monoclinic hafnium dioxide (#14), substitutional Zr impurity at the Hf site next to a substitutional Sn impurity at the Hf site, charge -1, spin 1/2, about C1 symmetry, nucleus: O with 3 Hf at 2.12 to 2.19 Å and 1 Sn at 2.31 Å, 2.31 Å from the atom with the most spin; r²SCAN on HSE06 geometries (remark: this charge is never the stable one); C_Q(¹⁷O): -0.87 MHz; net unpaired spin inside the atomic Voronoi polyhedron: 0.091 electrons
α-aluminium oxide, substitutional Y impurity at the Al site next to a substitutional C impurity at the O site, charge +3, spin 1/2, about C1 symmetry, nucleus: O with 4 Al at 1.84 to 1.96 Å, 2.52 Å from the atom with the most spin; PBEsol on HSE06 geometries (remark: the sign means little, as η is near 1); C_Q(¹⁷O): 1.93 MHz
monoclinic zirconium oxide (#14), substitutional Te impurity at the O site, charge +1, spin 1/2, on the O site with 3 Zr at a mean 2.09 Å, about C1 symmetry, nucleus: O with 4 Zr at 2.18 to 2.30 Å and 1 O at 2.51 Å, 2.88 Å from the atom with the most spin; r²SCAN on HSE06 geometries (remark: this charge is never the stable one; the sign means little, as η is near 1); C_Q(¹⁷O): -0.69 MHz
hafnon (hafnium orthosilicate), substitutional Y impurity at the Hf site next to a substitutional P impurity at the Si site, charge +1, spin 1/2, about Cs symmetry, nucleus: O with 1 Si at 1.60 Å and 2 Hf at 2.13 to 2.29 Å, 2.67 Å from the atom with the most spin, mean of 2 alike; hybrid DFT (HSE06) (remark: the sign means little, as η is near 1); C_Q(¹⁷O): 2.44 MHz; nuclear quadrupole coupling asymmetry η: 0.96